DFT results

compound & system & method & remark & result \\
\hline
one additional O atom incorporated in an amorphous W64B20N16 matrix & one supercell, highest-energy transition state of the easiest percolating path, with W atoms at 1.93, 1.98 and 2.10 Å, ZPE not included & PBEsol on rescaled r2SCAN geometries & not checked against measurements; for H in metallic glasses such barriers are mostly above the measured ones; a learned potential made the glass & activation energy of permeability (per atom, from triplet-state O2 gas) -0.53 eV; diffusion barrier 2.33 eV \\
one additional Cl atom incorporated in an amorphous Ta50N32O18 matrix & in one cell, at the highest saddle of the easiest endless path, with nearby atoms Ta 2.32, Ta 2.43, N 2.53, N 2.54, Ta 2.68, Ta 2.78 Å away, without zero-point energy & r²SCAN & not checked against measurements; for H in metallic glasses such barriers are mostly above the measured ones; a learned potential made the glass & permeation activation energy (per atom, referenced to gas-phase Cl2) 2.70 eV \\
one additional F atom incorporated in an amorphous W2C matrix & one supercell, highest-energy transition state of the easiest percolating path, with W atoms at 1.98, 2.07 and 2.11 Å, ZPE not included & PBEsol on rescaled r2SCAN geometries & not checked against measurements; the search's rougher settings may have chosen the wrong site or path; the chain of hops may not join up in DFT; for H in metallic glasses such barriers are mostly above the measured ones; a learned potential made the glass & permeation activation energy (per atom, referenced to gas-phase F2) 1.15 eV \\
an extra Cl atom in amorphous TiN & in one cell, at the highest saddle of the easiest endless path, with nearby atoms Ti 2.34, Ti 2.39, Ti 2.44, N 2.55, N 2.60, Ti 2.62, N 2.68, Ti 2.97 Å away, without zero-point energy & RPBE on rescaled r2SCAN geometries & not checked against measurements; one hop may have a higher saddle; an unconverged hop may be higher; for H in metallic glasses such barriers are mostly above the measured ones; a learned potential made the glass & permeation activation energy (per atom, referenced to gas-phase Cl2) 2.40 eV \\
one additional O atom incorporated in an amorphous Ni50Zr50 matrix & one cell, migration-limiting saddle on the easiest endless route, neighbours Ni 1.92 Å, Zr 2.06 Å, Zr 2.10 Å, Zr 2.17 Å, zero-point energy not included & PBEsol on rescaled r2SCAN geometries & not checked against measurements; for H in metallic glasses such barriers are mostly above the measured ones; a learned potential made the glass & activation energy of permeability (per atom, from triplet-state O2 gas) -3.45 eV \\
one additional H atom incorporated in an amorphous W64B20N16 matrix & one supercell, highest-energy transition state of the easiest percolating path, with W atoms at 1.74, 1.79 and 1.86 Å, ZPE not included & PBEsol on rescaled r2SCAN geometries & not checked against measurements; for H in metallic glasses such barriers are mostly above the measured ones; a learned potential made the glass & permeation activation energy (per atom, referenced to gas-phase H2) 0.92 eV; diffusion barrier 1.14 eV \\
one additional Br atom incorporated in an amorphous TaN matrix & in one cell, at the highest saddle of the easiest endless path, with nearby atoms N 2.36, Ta 2.36, Ta 2.50, Ta 2.83, Ta 2.87 Å away, without zero-point energy & PBEsol on rescaled r2SCAN geometries & not checked against measurements; a saddle's energy may be too low, if the glass itself settled; for H in metallic glasses such barriers are mostly above the measured ones; a learned potential made the glass & permeation activation energy (per atom, referenced to gas-phase Br2) 5.57 eV; diffusion barrier 5.92 eV \\
one additional S atom incorporated in an amorphous Ru50Ta50 matrix & mean across simulation boxes, uncorrected for zero-point motion & r²SCAN & not checked against measurements; the chain of hops may not join up in DFT; for H in metallic glasses such barriers are mostly above the measured ones; a learned potential made the glass & activation energy of permeability (per atom, from triplet-state S2 gas) 0.48 eV; diffusion barrier 2.40 eV \\
one additional F atom incorporated in an amorphous W36Si14N50 matrix & mean across simulation boxes, uncorrected for zero-point motion & RPBE on rescaled r2SCAN geometries & not checked against measurements; a cell of the glass isn't fully settled; the settled glass's own saddles weren't calculated, which makes the barrier unsure; an unconverged hop may be higher; for H in metallic glasses such barriers are mostly above the measured ones; a learned potential made the glass & permeation activation energy (per atom, referenced to gas-phase F2) -0.16 eV \\
an extra F atom in amorphous Ta50Si20N30 & in one cell, at the highest saddle of the easiest endless path, with nearby atoms Ta 2.02, Ta 2.27, N 2.36 Å away, without zero-point energy & PBEsol on rescaled r2SCAN geometries & not checked against measurements; for H in metallic glasses such barriers are mostly above the measured ones; a learned potential made the glass & permeation activation energy (per atom, referenced to gas-phase F2) -0.37 eV \\
one additional C atom incorporated in an amorphous Ti35Al15N50 matrix & in one cell, at the highest saddle of the easiest endless path, with nearby atoms N 1.41, N 1.41, Ti 2.08, Ti 2.24, Ti 2.51 Å away, without zero-point energy & PBEsol on rescaled r2SCAN geometries & not checked against measurements; the glass itself settled at a saddle, which makes this unsure; for H in metallic glasses such barriers are mostly above the measured ones; a learned potential made the glass & permeation activation energy per atom relative to diamond 2.45 eV \\
one additional Cl atom incorporated in an amorphous W2C matrix & in one cell, at the highest saddle of the easiest endless path, with nearby atoms W 2.26, W 2.32, W 2.36, W 2.43, C 2.58 Å away, without zero-point energy & RPBE on rescaled r2SCAN geometries & not checked against measurements; the glass itself settled at a saddle, which makes this unsure; for H in metallic glasses such barriers are mostly above the measured ones; a learned potential made the glass & permeation activation energy (per atom, referenced to gas-phase Cl2) 6.08 eV \\
one additional N atom incorporated in an amorphous Mo2C matrix & in one cell, at the highest saddle of the easiest endless path, with nearby atoms Mo 1.92, Mo 1.99, Mo 2.08, Mo 2.15 Å away, without zero-point energy & r²SCAN & not checked against measurements; a cell of the glass isn't fully settled; the settled glass's own saddles weren't calculated, which makes the barrier unsure; for H in metallic glasses such barriers are mostly above the measured ones; a learned potential made the glass & permeation activation energy (per atom, referenced to gas-phase N2) 1.24 eV; diffusion barrier 2.72 eV \\
an extra He atom in amorphous W2N & in one cell, at the highest saddle of the easiest endless path, with nearby atoms W 1.74, N 1.86, N 1.98 Å away, without zero-point energy & r²SCAN & not checked against measurements; for H in metallic glasses such barriers are mostly above the measured ones; a learned potential made the glass & Q_perm per atom, from He gas 4.34 eV; diffusion barrier 3.51 eV \\
one additional N atom incorporated in an amorphous TaC matrix & one cell, migration-limiting saddle on the easiest endless route, neighbours C 1.46 Å, Ta 1.93 Å, Ta 1.96 Å, Ta 2.46 Å, zero-point energy not included & PBEsol on rescaled r2SCAN geometries & not checked against measurements; for H in metallic glasses such barriers are mostly above the measured ones; a learned potential made the glass & permeation activation energy (per atom, referenced to gas-phase N2) 1.77 eV \\
one additional Cl atom incorporated in an amorphous Ta50Si20N30 matrix & in one cell, at the highest saddle of the easiest endless path, with nearby atoms Si 2.26, Ta 2.39, Ta 2.45, Si 2.46, Ta 2.47, Ta 2.65 Å away, without zero-point energy & PBEsol on rescaled r2SCAN geometries & not checked against measurements; a lower path may have been missed; for H in metallic glasses such barriers are mostly above the measured ones; a learned potential made the glass & permeation activation energy (per atom, referenced to gas-phase Cl2) 4.53 eV \\
one additional S atom incorporated in an amorphous MoN matrix & in a single cell, at the maximum saddle of the easiest endless path, nearby N 1.91, Mo 2.31, Mo 2.33, Mo 2.33, Mo 2.61, Mo 2.90 Å, excluding zero-point vibrations & PBEsol on rescaled r2SCAN geometries & not checked against measurements; for H in metallic glasses such barriers are mostly above the measured ones; a learned potential made the glass & activation energy of permeability (per atom, from triplet-state S2 gas) 1.89 eV \\
one additional B atom incorporated in an amorphous TiN matrix & one cell, migration-limiting saddle on the easiest endless route, neighbours N 1.37 Å, Ti 2.05 Å, Ti 2.07 Å, Ti 2.14 Å, zero-point energy not included & r²SCAN & not checked against measurements; for H in metallic glasses such barriers are mostly above the measured ones; a learned potential made the glass & E_perm per atom vs. α-rhombohedral B 2.56 eV; diffusion barrier 2.94 eV \\
one additional O atom incorporated in an amorphous Ni55W45 matrix & in one cell, at the highest saddle of the easiest endless path, with nearby atoms W 1.99, W 2.00, W 2.03, Ni 2.28, W 2.39 Å away, without zero-point energy & RPBE on rescaled r2SCAN geometries & not checked against measurements; for H in metallic glasses such barriers are mostly above the measured ones; a learned potential made the glass & activation energy of permeability (per atom, from triplet-state O2 gas) 0.01 eV; diffusion barrier 1.76 eV \\